{"compound": "indium arsenide", "system": "C_{In}, charge +1, no free-carrier scattering, 1e20 defects/cm³, 300 K, relaxation-time approximation", "method": "r2SCAN + T-matrix and Boltzmann transport", "remark": "this method missed its lab check on dopants that give free carriers; the defect's scattering is probably a little low; the host's gap nearly or wholly closes in this functional", "ν at 50% cumulative κ_L [THz]": 0.93, "phonon mean free path at 50% cumulative thermal conductivity [nm]": 430}
{"compound": "α-beryllium oxide", "system": "F_{O}, charge +1, no free-carrier scattering, 1e20 defects/cm³, 300 K, relaxation-time approximation", "method": "r2SCAN + T-matrix and Boltzmann transport", "remark": "this method missed its lab check on dopants that give free carriers; the defect's scattering is probably a little low", "ν at 50% cumulative κ_L [THz]": 9.4, "phonon mean free path at 50% cumulative thermal conductivity [nm]": 61}
{"compound": "α-Al2O3", "space_group": "R-3c", "system": "As on O's site, charge -1, no free-carrier scattering, 1e20 defects/cm³, 300 K, relaxation-time approximation", "method": "PBEsol (partly with r2SCAN force constants) + T-matrix and Boltzmann transport", "remark": "the same calculation in r2SCAN missed its lab check on dopants that give free carriers; the defect's scattering is probably a little low", "ν at 50% cumulative κ_L [THz]": 4.0, "phonon mean free path at 50% cumulative thermal conductivity [nm]": 37}
{"compound": "monoclinic hafnium oxide", "space_group": "#14", "system": "F_{O}, threefold O site, charge -1, no free-carrier scattering, 1e20 defects/cm³, 300 K, relaxation-time approximation", "method": "PBEsol (partly with r2SCAN force constants) + T-matrix and Boltzmann transport", "remark": "the same calculation in r2SCAN missed its lab check on dopants that give free carriers; the defect's scattering is probably a little low; the change in the bonds probably reaches beyond the atoms calculated; the host's anharmonic force constants fit less well than usual; sensitive to a small gap between the defect's levels", "ν at 50% cumulative κ_L [THz]": 2.1, "phonon mean free path at 50% cumulative thermal conductivity [nm]": 40}
{"compound": "germanium", "system": "O_{Ge}, neutral, O relaxed off the site, 1e20 defects/cm³, 300 K, relaxation-time approximation", "method": "HSE06 (partly with r2SCAN force constants) + T-matrix and Boltzmann transport", "remark": "the same calculation in r2SCAN missed its lab check; from a small supercell, whose images affect the defect strongly; rough, as an atom is too loosely held to be harmonic; rough, as it relaxed to another structure than r2SCAN's; that move may be an artifact of one k-point; rough, as its distortion may be an artifact of one k-point", "ν at 50% cumulative κ_L [THz]": 2.2, "phonon mean free path at 50% cumulative thermal conductivity [nm]": 51}
{"compound": "gallium phosphide", "system": "Mo_{Ga}, charge +1, 2 unpaired electrons, no free-carrier scattering, 1e20 defects/cm³, 300 K, relaxation-time approximation", "method": "r2SCAN + T-matrix and Boltzmann transport", "remark": "this method missed its lab check on dopants that give free carriers; the defect's scattering is probably a little low; leaves out scattering by the defect's spin or reorientation", "ν at 50% cumulative κ_L [THz]": 1.8, "phonon mean free path at 50% cumulative thermal conductivity [nm]": 630}
{"compound": "C", "space_group": "Fd-3m", "system": "Y on C's site, neutral, 1 unpaired electron, 1e20 defects/cm³, 300 K, relaxation-time approximation", "method": "HSE06 (partly with r2SCAN force constants) + T-matrix and Boltzmann transport", "remark": "the same calculation in r2SCAN missed its lab check; leaves out scattering by the defect's spin or reorientation; from a small supercell, whose images affect the defect strongly; rough, as an atom is too loosely held to be harmonic", "ν at 50% cumulative κ_L [THz]": 11, "phonon mean free path at 50% cumulative thermal conductivity [nm]": 130}
{"compound": "zinc-blende boron phosphide", "system": "Cr_{B}, charge +1, 2 unpaired electrons, no free-carrier scattering, 1e20 defects/cm³, 300 K, relaxation-time approximation", "method": "PBEsol (partly with r2SCAN force constants) + T-matrix and Boltzmann transport", "remark": "the same calculation in r2SCAN missed its lab check on dopants that give free carriers; leaves out scattering by the defect's spin or reorientation; from a small supercell, whose images affect the defect strongly", "ν at 50% cumulative κ_L [THz]": 2.8, "phonon mean free path at 50% cumulative thermal conductivity [nm]": 490}